[DD-RSH-CAM] GaAlSb2 (P-4m2), Ag on Ga's site, an ordered alloy: distance between Ag and its nearest neighbor Sb in the 0 charge state = 2.68 angstrom, Ag off-site displacement, q = 0 = 0.02 angstrom, distance between Ag and its nearest neighbor Sb in the -1 charge state = 2.69 angstrom, Ag off-site displacement, q = -1 = 0.01 angstrom, distance between Ag and its nearest neighbor Sb in the -2 charge state = 2.69 angstrom, Ag off-site displacement, q = -2 = 0.02 angstrom
[r2SCAN on r2SCAN+rVV10 geometries] bare Cu(111), C atom (in C8H13Pt; bonded to 3 H and Pt; one of 2 alike) of the adsorbed product of the step Pt(MeCp)Me3 → Pt(MeCp)Me2* + Me*, coverage 1.14 per nm² (remark: the product may have lower forms): ground-state QTAIM charge of C = -0.14 e, final-state partial charge on C from Bader analysis, including the charge of the core hole = -1.07 e, core-hole-induced increase in the adsorbate's Bader electron count (overestimates CT) = 0.61, peak-to-peak variation of the initial-state carbon 1s shift among like atoms = 0.09 eV
[collision-limit rate theory on PBE0-D3(BJ)//ωB97X-D3(BJ)] the gas-phase ligand exchange ScBr3 + SiH(CH3)3 → ScHBr2 + SiBr(CH3)3 (remark: not checked against measurements; no saddle was found, and the real rate may be far lower): base-10 logarithm of an upper limit to the limiting high-pressure rate constant k_∞ in cm³ molecule⁻¹ s⁻¹ at 100 °C = -24.4, base-10 logarithm of an upper limit to the limiting high-pressure rate constant k_∞ in cm³ molecule⁻¹ s⁻¹ at 200 °C = -21.0, base-10 logarithm of an upper limit to the limiting high-pressure rate constant k_∞ in cm³ molecule⁻¹ s⁻¹ at 300 °C = -18.7, base-10 logarithm of an upper limit to the limiting high-pressure rate constant k_∞ in cm³ molecule⁻¹ s⁻¹ at 400 °C = -17.1
[r²SCAN] amorphous Ga2O3 (a-Ga2O3), O atom (bonded to 3 Ga; 1.93 Å from the defect) at an O vacancy (charge +2; the missing O was bonded to 3 Ga; nearest metals Ga at 1.8 Å, Ga at 2.1 Å, Ga at 2.4 Å, Ga at 2.8 Å and Ga at 3.3 Å) (remark: not checked against measurements; a learned potential made the glass; the structure isn't a minimum in HSE06; includes a lasting rearrangement of the glass; without the cell's charged background, about 0.2 eV higher per unit of positive charge; with the core hole its sign may differ): O 1s binding energy shift in the initial-state approximation, relative to the O mean in the pristine film = 0.20 eV, initial-state ΔBE(O 1s) vs. the same atom without the defect = 0.16 eV
[r²SCAN] C on Si's site near the interface of nitrided SiO2 on the polar faces of 4H-SiC, 0.7 Å deep on the 4H-SiC side of interface 1, nitrided SiO2/Si-face 4H-SiC(0001) (remark: one site in one model; one charge is only metastable; the same calculation in HSE06 missed its lab check): trap energy E_T − E_V for the 0/-2 transition, with E_V of 4H-SiC = 2.61 eV, trap energy E_T − E_V for the -1/-2 transition, with E_V of 4H-SiC = 2.76 eV
[HSE06 on r2SCAN geometries] amorphous In-Ga oxide (In:Ga = 1:5), Ga atom (bonded to 4 O; 3.38 Å from the defect) at an O vacancy with two H 4.0 and 5.8 Å away (charge +2; as one H on metal and a hydroxyl; the missing O was bonded to 3 Ga; the metals nearest to the vacant site are Ga at 2.1 Å, Ga at 2.2 Å, Ga at 2.6 Å, Ga at 2.8 Å and Ga at 3.0 Å) (remark: such values missed their lab check; a learned potential made the glass; includes a lasting rearrangement of the glass): C_Q(⁷¹Ga) = 12.4 MHz
[harmonic transition-state theory on r2SCAN+rVV10//rev-vdW-DF2] the reaction cyclo[CCCHCHCH]* → CCHCHCHC* on Pt(111) (remark: the same calculation in rev-vdW-DF2 missed its lab check on barriers): log10 k_f(200 °C) in s⁻¹ = 8.9, log10 k_f(300 °C) in s⁻¹ = 9.7, log10 k_f(400 °C) in s⁻¹ = 10.3, log10 of the reverse rate coefficient in s⁻¹ at 300 °C = -3.6
[r²SCAN] Y on Al's site in a stack of amorphous Al2O3 between Ru(0001) electrodes, N = 10.5×10¹³ cm⁻², 2.4 Å from the electrode's outermost plane at interface 1, site with 3 O and 2 Ru bonds (remark: one site in one model; only its sign was checked against measurements): electron injection barrier shift (positive = EWF increase) = -0.02 eV